Q: What does RPBE//r2SCAN+rVV10 give for the reaction Si3H8(g) + H* → SiH3* + Si2H6(g) (exchange with a surface group; the molecule's Si atom gives one of its own H atoms to the leaving group, and takes the surface's) at a surface Ge atom next to Ge on Si(001) surface with a 2×1 surface unit cell and H termination (periodic surface cell, 2.36 nm²) (remark: not checked against measurements)?
A: The adsorption energy before reaction (negative if bound) is 0.45 eV, the reaction energy (from the separated reactants to the separated products) is -0.19 eV, the reaction energy (from the separated reactants to the adsorbed products, before desorption) is 0.05 eV and the desorption energy of the gaseous product is -0.23 eV.

Q: What does r2SCAN+rVV10 give for a free-standing rutile (P42/mnm) SnO2(101) slab with 6 cation layers (replacement of 3 O by 2 N at an areal density of 1 per 27 Å² on each face) (remark: not checked against measurements; the k-mesh can miss a band edge)?
A: The electron affinity (from the bulk band edge, mean of both faces) is 5.37 eV.

Task: estimate the optB88-vdW//rev-vdW-DF2 result for the bond-breaking step CH3CO* → CH2CO* + H* on zinc-precovered iridium (111), 15.5 Zn nm⁻² (cell cross-section 1.03 nm^2) (remark: the same calculation in rev-vdW-DF2 missed its lab check on clean surfaces' barriers).
Answer: activation barrier from the adsorbed reactant 1.64 eV, reverse activation barrier from the separately adsorbed products 0.49 eV and energy of the transition state less that on the clean surface, both relative to the gas 2.01 eV

Q: What does LDA on r2SCAN geometries give for slip by 1/3[2-1-10] on the (0001) plane in BN (P6_3mc, No. 186) (cut between bilayers, i.e. shuffle set) (remark: not checked against measurements)?
A: The unstable stacking fault energy (also relaxed sideways) is 7027 mJ/m².

Task: estimate the r2SCAN on PBEsol geometries result for Cu65O35 (amorphous) (melt-and-quench method) (remark: a learned potential made the glass).
Answer: rough share of the projected density of states at the Fermi level (on Cu) 79 % and rough share of the projected density of states at the Fermi level (on O) 21 %

Q: What does ωB97X-D3(BJ) give for gaseous B2Cl4⁺ (doublet, cation of: diboron tetrachloride)?
A: The zero-point energy is 0.350 eV, the lowest harmonic wavenumber is 45 cm-1 and the highest harmonic wavenumber is 1176 cm-1.

Q: What does HSE06 ΔSCF on r2SCAN+rVV10 geometries give for a C atom (bonded to 3 H and C; C-C 1.55 Å; one of 3 alike) of intact adsorbed W(NtBu)2(NMe2)2 on clean α-Al2O3(0001) slab (0.73 nm⁻² coverage) (remark: not checked against measurements)?
A: The core-level C 1s binding-energy shift (relative to C bonded to 3 H and C in gaseous W(NtBu)2(NMe2)2) is 0.95 eV.

Q: What does LAK on r2SCAN geometries give for an In atom (bonded to 5 O; to 4 O without the defect; 2.53 Å from the defect) at interstitial H (charge +1; as a hydroxyl; nearest metals Zn at 2.4 Å, In at 2.5 Å, Zn at 2.6 Å, In at 2.7 Å and Ga at 3.0 Å) in amorphous In-Ga-Zn oxide (In:Ga:Zn = 4:2:3) (remark: such values missed their lab check, which had only other elements; a learned potential made the glass)?
A: The quadrupole coupling C_Q of ¹¹⁵In is 305 MHz.

Task: estimate the ωB97M-V//r2SCAN+rVV10 with a CCSD(T) cluster correction result for the reaction H(g) + H* → H2(g) (abstraction by a radical) at a surface C atom on H-covered diamond(001)-2×1 (periodic surface cell, 1.01 nm²) (remark: not checked against measurements).
Answer: adsorption energy before reaction (negative if bound) 0.04 eV, reaction energy (from the separated reactants to the separated products) 0.10 eV, reaction energy (from the separated reactants to the adsorbed products, before desorption) 0.02 eV and desorption energy of the gaseous product 0.07 eV

Q: What does optB88-vdW//rev-vdW-DF2 give for Si-terminated TiSi(210) (lattice parameters b < c < a) covered with atomic carbon (cell cross-section 0.97 nm^2) (remark: not checked against measurements; the surface itself rearranges)?
A: The mean formation energy per adsorbate (4.1 per nm², against CH4(g) and H2(g)) is 1.88 eV, the mean formation energy per adsorbate (6.2 per nm², against CH4(g) and H2(g)) is 1.92 eV and the mean formation energy per adsorbate (8.2 per nm², against CH4(g) and H2(g)) is 1.95 eV.

Q: What does DFT-r2SCAN give for interstitial hydrogen in amorphous indium zinc oxide (In:Zn = 1:1) (in charge state +1, bonded as H–O(In)3 with O–In distances 2.26, 2.27, 2.37 Å, next O 2.05 Å from H) (remark: a learned potential made the glass; this method's wavenumbers just missed their lab check)?
A: The harmonic O-H stretch wavenumber is 3500 cm-1, the O-H bond length is 0.978 Å and the Bader charge of H is 0.58 e.

Q: What does PBEsol (partly with r2SCAN force constants) + T-matrix and Boltzmann transport give for an O-on-As substitution (OAs) in GaAs (q = 0, 1 unpaired e⁻, off-site O, n_def = 1 × 10²⁰ cm⁻³) (remark: the same calculation in r2SCAN missed its lab check; leaves out scattering by the defect's spin or reorientation; rough, as it relaxed to another structure than r2SCAN's; that move may be an artifact of one k-point)?
A: The lattice thermal conductivity at 300 K (with only the defect's mass change) is 31.6 W/(m K) and the lattice thermal conductivity at 300 K (with only the defect's force-constant change) is 21.6 W/(m K).